Computed values

Q: What does r²SCAN with semicore states give for an O atom (bonded to 3 In and 1 Ga at 1.89 to 2.30 Å) in amorphous InGaZnO4 (cooled at 3 K/ps) (defect-free, quenched sample 5) (remark: such values missed their lab check; a learned potential made the glass)?
A: The quadrupole coupling C_Q of ¹⁷O is -2.04 MHz.